DFT results

HSE06 gives GeB2O5 (P1) a calculated smallest valence-to-conduction band separation at the same k-point of 6.83 eV, a calculated band gap including spin-orbit coupling of 6.81 eV, a density ρ of 2.28 g/cc and an E_hull (compound itself excluded from the hull) of 49 meV atom⁻¹.
HSE06 gives AgP3Si2 (Cc) a calculated smallest valence-to-conduction band separation at the same k-point of 0.87 eV.
r2SCAN+U predicts that RhVO4 (Cc) (no spin) has a calculated smallest valence-to-conduction band separation at the same k-point of 0.85 eV.
HSEsol predicts that Ag2Cl6Ga2Hg3S2 (P-1) has a calculated smallest valence-to-conduction band separation at the same k-point of 3.25 eV, a calculated band gap including spin-orbit coupling of 3.14 eV, a density ρ of 5.04 g/cc and an E_hull (compound itself excluded from the hull) of 28 meV atom⁻¹.
HSE06 predicts that NaGaSnP2 (P63mc) has a calculated smallest valence-to-conduction band separation at the same k-point of 1.78 eV.
HSE06 predicts that lead selenide (PbSe4) (P1) has a calculated smallest valence-to-conduction band separation at the same k-point of 1.57 eV and a calculated band gap including spin-orbit coupling of 1.43 eV.
HSE06 gives Bi2IPTe (R3m) a calculated smallest valence-to-conduction band separation at the same k-point of 1.07 eV.
HSE06 predicts that HfZrBr8 (C2) has a calculated smallest valence-to-conduction band separation at the same k-point of 3.54 eV and a calculated band gap including spin-orbit coupling of 3.26 eV.
HSE06 gives AsS3Tl3 (P213) a calculated smallest valence-to-conduction band separation at the same k-point of 2.17 eV.
HSE06 gives IrAsTe (P213) a calculated smallest valence-to-conduction band separation at the same k-point of 2.00 eV.
HSE06 gives Ca2F2O2 (C2/m) a calculated smallest valence-to-conduction band separation at the same k-point of 4.90 eV.
HSE06 gives Ca2FGa3O12Si3 (P21/m) a calculated smallest valence-to-conduction band separation at the same k-point of 5.69 eV.
HSE06 predicts that potassium sodium copper sulfide (KNaCu6S4) (Cm) has a calculated smallest valence-to-conduction band separation at the same k-point of 1.43 eV.
r2SCAN+U predicts that vanadium fluoride (VF2) (Pmn21) has a calculated smallest valence-to-conduction band separation at the same k-point of 2.64 eV.
In experiments on AlAs (F-43m), the smallest direct gap is 3.0 eV (298 K). In experiments on AlAs (cubic, F-43m), the band gap is 2.16 eV (indirect). HSE06 predicts that aluminum arsenide (AlAs) (P63mc) has a calculated smallest valence-to-conduction band separation at the same k-point of 2.69 eV and a calculated band gap including spin-orbit coupling of 2.20 eV.
r2SCAN predicts that GeMg4O12PbV2 (I212121) has a calculated smallest valence-to-conduction band separation at the same k-point of 2.17 eV.